formula & case & theory & remark & result \\
\hline
W(110) (clean) & band of the C-C stretch of CH bonded to two C and Ru (the lower in wavenumber of 2 such; one mode per cell) at the reacting site after the step RuCp2 → Ru(C5H5)* + C5H5*, A$_{cell}$ = 1.1 nm² & r2SCAN+rVV10 & such values missed their lab check in r2SCAN+rVV10; the product may have lower forms & harmonic wavenumber 1131 cm-1; harmonic wavenumber with D in place of H 1073 cm-1 \\
AlAs (F-43m) with Cd on 3.12% of the Al sites (6.8×10²⁰ cm⁻³) & periodic array of neutral dopants, at the undoped r2SCAN lattice, no spin-orbit coupling & TASK on r2SCAN geometries & the same calculation in HSE06 missed its lab check & computed change in the band gap (undoped host with as many holes in jellium) 0.028 eV; optical effective mass (undoped host with as many holes in jellium) 0.557 m_e; unscreened plasma energy (undoped host with as many holes in jellium) 1.30 eV \\